Calculated properties

Ga$_{4}$SnSb$_{2}$Te [I-42m] by DFT (r2SCAN) (remark: doubtful) => lattice thermal conductivity κ$_{L}$ along c at 300 K 12.80 W m-1 K-1
TaNb$_{2}$P$_{5}$ [Cmc2$_{1}$] by PET-OMat-S (machine-learned potential) => ΔE$_{f}$ -0.4 eV per atom
Ta$_{3}$HfV$_{2}$C$_{6}$ [P4mm] by PET-OMat-S (machine-learned potential) => frequency of the lowest Γ-point optical mode (negative values denote imaginary frequencies) 78.75 cm⁻¹
CoGa2Se4 [I-42m], +1.5% biaxial strain in the (001) plane, other dimensions held by DFT-PBEsol => total magnetic moment per atom 0.0 μB/atom
Fe2CoPt3 [P2/m] by EAM (force field) => frequency of the lowest Γ-point optical mode (negative values denote imaginary frequencies) 59.36 cm⁻¹
In$_{3}$Ga$_{3}$SSe$_{5}$ [Cm] by BEEF-vdW => theoretical band-gap energy 0.8 eV
platinum digermanide [Pnnm], -2% isotropic strain within the (001) plane by DFT (r2SCAN) => maximum first-shell Ge–neighbour separation r$_{max}$ 2.519 angstrom, lattice strain Δd/d$_{0}$ of the (001) planes 4.198 %
Sr2ZnO3 [Immm] by DFT (LDA) => volume per atom 14 Å³ per atom